Simulation summary

[r2SCAN+rVV10] Cs(C2HO4)(C2H2O4)·2H2O (space group P-1, No. 2): 2p orbital population per O atom (occupied states) = 4.8, VBM-referenced center of mass of the occupied O 2p partial DOS = -3.60 eV
[r²SCAN] AlCaMg6 (space group Amm2, No. 38): Ca 3d PDOS at E_F (states/eV/Ca atom) = 0.68, Al 3p PDOS at E_F (states/eV/Al atom) = 0.57
[r²SCAN] CPdTi2 (space group Cmcm, No. 63): reflectance at a wavelength of 450 nm = 49 %, reflectance at a wavelength of 550 nm = 50 %, reflectance at a wavelength of 633 nm = 53 %, reflectance at a wavelength of 650 nm = 53 %
[r²SCAN] Ga2SrZn2 (space group I4/mmm, No. 139): absorption cross section per unit volume of a small sphere in water from 400 to 700 nm = 15 μm²/μm³, absorption cross section per unit volume of a small sphere in water from 700 to 1350 nm = 7.6 μm²/μm³
[r2SCAN+rVV10] ZnPd(NH3)4(C2O4)2·4H2O (space group I222, No. 23): calculated E_g (direct) = 3.62 eV
[r²SCAN] CuNbS3 (space group Cmcm, No. 63): solar absorptivity of the opaque material = 58 %, luminous transmittance T_lum for a 10 nm thin film = 28 %, width of the hyperbolic region = 0.00 eV, interband ε_2 averaged over 800–2500 nm = 6.8
[r2SCAN+rVV10] Br9La2Na4 (space group P-3c1, No. 165): formation energy = -1.93 eV atom⁻¹
[r²SCAN] Hf9W4Se (space group P63/mmc): principal EFG component V_zz at the Se site = -6.51 ×10²¹ V/m², EFG asymmetry parameter η at the Se site = 0.00
[r²SCAN] CoIn3Sc8 (space group P6_3mc, No. 186): formation energy = -0.42 eV atom⁻¹
[r²SCAN] LiMnSc4S8 (space group Cm): NN Mn–S separation = 2.37 Å, NN Li–S separation = 2.39 Å, NN Sc–S separation = 2.41 Å
[r2SCAN+U] CrO6PdTa (space group P4_2nm, No. 102): energy above the ground-state hull = 15 meV/atom, density ρ = 7.44 g/cc, formation energy per atom including spin-orbit coupling = -2.088 eV atom⁻¹
[r²SCAN] Bi2Cu2O2SeTe (space group P4mm, No. 99): mean atoms-in-molecules (AIM) charge on Bi = 1.72 e, mean atoms-in-molecules (AIM) charge on Cu = 0.32 e, mean atoms-in-molecules (AIM) charge on O = -1.24 e, mean atoms-in-molecules (AIM) charge on Te = -0.70 e, mean atoms-in-molecules (AIM) charge on Se = -0.90 e
[r²SCAN] BaIn5Y4 (space group P4/mmm, No. 123): real dielectric function ε_1(633 nm) = -3.9, ε_2 at 633 nm = 24
[r²SCAN] AlHfV (space group Amm2, No. 38): volume per atom = 17.1 Å^3/atom
[r2SCAN+rVV10] C34H8Cu4F20 (space group P-1, No. 2): formation energy = -0.49 eV atom⁻¹
[r2SCAN+rVV10] C28H18Cl6Cu2N2O16 (space group P-1, No. 2): volume per atom = 10.8 Å^3/atom
[r2SCAN+U] CoMgO4Sn (space group Imma, No. 74): formation energy = -2.07 eV atom⁻¹
[r2SCAN+rVV10] Br2CsF2K (space group I4mm, No. 107): electron band mass = 1.60 m0
[r²SCAN] Cu2Pt3Sc2 (space group C2/m, No. 12): formation energy = -0.82 eV atom⁻¹
[r²SCAN] Hf2Ni2Ga (space group P4/mbm): average Bader volume of Hf = 13.7 Å³, average Bader volume of Ni = 16.1 Å³, average Bader volume of Ga = 18.6 Å³
[r2SCAN+U+rVV10] Br9TeW (space group P2_1/m, No. 11): net spin moment = 0.00 μB per atom
[r²SCAN] Au3SrZn (space group I4mm, No. 107): Sr 4d PDOS at E_F (states/eV/Sr atom) = 0.49, Au 5d PDOS at E_F (states/eV/Au atom) = 0.063, Zn 3d PDOS at E_F (states/eV/Zn atom) = 0.007
[r²SCAN] BiKO12P4 (space group P2_1/c, No. 14): calculated band gap = 5.66 eV
[r²SCAN] Ti5Zn6In (space group Immm): mean atoms-in-molecules (AIM) charge on Ti = 1.02 e, mean atoms-in-molecules (AIM) charge on Zn = -0.81 e, mean atoms-in-molecules (AIM) charge on In = -0.26 e
[r²SCAN] IrO6SrV (space group C2, No. 5): size of the spin moment per iridium atom with spin-orbit interaction included = 0.67 μB
[r2SCAN+U shifted to the HSE06 gap] CaCrO8P2 (space group C2/m, No. 12): calculated optical absorption onset relative to E_g = 0.04 eV, direct absorption onset at α = 10 μm⁻¹ = 1.81 eV, absorption coefficient at 589 nm from direct transitions = 7.4 per μm, ideal solar cell efficiency for a 0.5 μm thick absorber with direct absorption only = 26.5 %
[r²SCAN] Pd8GaSb2 (space group C2/m): interband imaginary permittivity ε″ at 0.5 eV = 84, interband imaginary permittivity ε″ at 0.75 eV = 45, interband imaginary permittivity ε″ at 1 eV = 26, interband imaginary permittivity ε″ at 1.25 eV = 23, interband imaginary permittivity ε″ at 1.5 eV = 21, interband imaginary permittivity ε″ at 2 eV = 18
[r²SCAN] CuS2Y (space group P2/m, No. 10): energy above the ground-state hull = 7 meV/atom, cohesive energy = 5.08 eV atom⁻¹, density ρ = 4.40 g/cc
[r²SCAN] Y5Ir2Pd (space group I4/mcm): principal EFG component V_zz at the Pd site = -3.69 ×10²¹ V/m², EFG asymmetry parameter η at the Pd site = 0.00, Pd quadrupolar coupling constant C_Q (absolute value) = 58.9 MHz, position of the highest-frequency peak in the palladium NQR spectrum = 17.7 MHz
[r²SCAN] Y6Ag5Zn (space group Cmmm): NN Y–Ag separation = 3.09 Å, NN Y–Zn separation = 3.12 Å
[r²SCAN] Ge4La2MnZn3 (space group P-4m2, No. 115) (remark: metallic, and in good metals electrons carry most of the heat): ratio of bulk to shear moduli (K/G) = 2.11, compressional wave velocity = 4.29 km s⁻¹, v_t = 2.31 km s⁻¹, average acoustic velocity = 2.58 km s⁻¹, Debye temp. = 284 K, κ_ph,min = 0.68 W/m·K
[r2SCAN+rVV10] C4H6N11NaO2 (space group C2/c): 2p orbital population per C atom (occupied states) = 2.2, VBM-referenced center of mass of the occupied C 2p partial DOS = -5.97 eV, 2p orbital population per O atom (occupied states) = 5.1, VBM-referenced center of mass of the occupied O 2p partial DOS = -3.79 eV, 2p orbital population per N atom (occupied states) = 3.2, VBM-referenced center of mass of the occupied N 2p partial DOS = -4.45 eV